Compound, Space group, System, Method, Remark, Result
Si-terminated PtSi(011) slab (axes b < a < c) carrying adsorbed SiF₂I, -, -, rev-vdW-DF2, -, net Bader charge on the adsorbate -0.17 e; work function change on adsorption (one adsorbate per 1.58 nm²) 0.11 eV; highest harmonic wavenumber of the adsorbate 885 cm-1
Pd, Fm3̄m, C hopping between interstitial positions, r2SCAN + harmonic transition-state theory, "this method missed its lab check on diffusivities; run without spin, though r2SCAN would give the crystal moments", log10 of the diffusivity in m²/s (100 °C) -23.0; log10 of the diffusivity in m²/s (400 °C) -15.5; log10 of the diffusivity in m²/s (800 °C) -12.1; activation energy of diffusion (Arrhenius slope at 400 °C) 1.24 eV; log10 of the diffusion prefactor D0 in m²/s (400 °C) -6.2